{"formula": "La5CSe4", "sg": "I4, No. 79", "case": "S at the Se position, 1/12 substitution", "xc": "HSE06 hybrid DFT", "D(E) averaged from about 0.4 eV below to about 0.4 eV above EF [states/eV per atom]": 0.370}
{"formula": "nickel monoboride", "sg": "Cmcm, No. 63", "case": "F at the B position, 1/12 substitution", "xc": "HSE06 hybrid DFT", "D(E) averaged from about 0.4 eV below to about 0.4 eV above EF [states/eV per atom]": 0.231}
{"formula": "Mg2AuIn", "sg": "P4/mmm", "case": "Pb substituting for In, 1 in 8", "xc": "HSE06 hybrid DFT", "D(E) averaged from about 0.4 eV below to about 0.4 eV above EF [states/eV per atom]": 0.314}
{"formula": "Ir7Al", "sg": "Fm-3m, No. 225", "case": "Sn at the Al position, 1/4 substitution", "xc": "HSE12", "D(E) averaged from about 0.4 eV below to about 0.4 eV above EF [states/eV per atom]": 0.486}
{"formula": "Ba2V5O9", "sg": "P4/mmm, No. 123", "case": "S at the O position (site 4 of 4), 1/18 substitution", "xc": "vdW-DF2", "D(E) averaged from about 0.4 eV below to about 0.4 eV above EF [states/eV per atom]": 0.423}
{"formula": "HfTi2Bi", "sg": "P2_1/m, No. 11", "xc": "DFT (PBEsol)", "D(E) averaged from about 0.4 eV below to about 0.4 eV above EF [states/eV per atom]": 0.772}
{"formula": "Ta4CuGa", "sg": "P4/mcc, No. 124", "case": "W at the Ta position, 1/16 substitution", "xc": "GAM", "D(E) averaged from about 0.4 eV below to about 0.4 eV above EF [states/eV per atom]": 0.729}
{"formula": "Pd7ZnAs2Te2", "sg": "I4/mmm, No. 139", "case": "Bi at the As position, 1/4 substitution", "xc": "DFT (PBEsol)", "D(E) averaged from about 0.4 eV below to about 0.4 eV above EF [states/eV per atom]": 0.422}